Calculated properties

| Formula | Space group | Case | Functional | Work function [eV] |
|---|---|---|---|---|
| (110) Sc4TiIn5 surface | P4/mmm, #123 | 6.6 Å film | PBEsol | 3.89 |